[PET-OMat-S (machine-learned potential)] CdNiF4 (Cmmm): incompressibility = 90 GPa
[DFT-PBEsol] La2Co3Ir (R-3m): incompressibility = 148 GPa